Simulation summary

Formula & Space group & Case & Functional & Remark & Result \\
\hline
Ni5InAl4 & P4/mmm & - & r2SCAN meta-GGA & - & volume 12.4 Å³ per atom \\
Ca8La8Mn7Fe8NbO48 & P1, triclinic & - & r²SCAN+U & - & modulus of elasticity in shear 80 GPa; E 210 GPa \\
Sr8Mn3N8 & C2/m, monoclinic & - & r²SCAN+U & the magnetic order is undecided & max. atomic moment 3.34 μB; magnetisation μ_0M 0.03 T; absolute spin polarisation at the Fermi level 87 %; lowest energy among non-FM spin configurations, referenced to FM -13 meV per magnetic atom \\
La3Pt8Ga3 & Pnnm, orthorhombic & - & r²SCAN+rVV10 & - & enthalpy of formation -1.01 eV/atom \\
Fe5Ir3 & Cmmm, orthorhombic & - & r2SCAN meta-GGA & - & B_0 236 GPa \\
(110)-oriented PdSi64 surface & P-43m, cubic & - & r2SCAN meta-GGA & may be polar & surface energy σ 1.64 J m-2 \\
fcc Ir & - & V_Ir (q = 0) & r2SCAN meta-GGA & - & M_tot(with vacancy) − M_tot(pristine) 0.00 μB \\
(010)-oriented NaSn2Se3 surface & Immm, orthorhombic & - & r²SCAN+rVV10 & - & electron work function 4.38 eV \\